DFT results

compound & system & method & DOS within ~0.2 eV of E$_F$ [states/eV per atom] \\
\hline
Ru & at 4 GPa & GGA-PBE & 0.785 \\